Calculated properties

Cu3Au-type Ni3In, collinear AFM, moments changing sign from one (111) plane to the next / r²SCAN (remark: doubtful: the run may have ended in a false, metastable or unconverged electronic or spin state) / mass per unit volume: 9.539 g/cm^3 / mean nearest-neighbor separation: 2.616 angstrom
rhombohedral Ru2CuAl4 [R-3m, no. 166] / SevenNet-0 (machine-learned potential) / atomic volume: 14 A^3/atom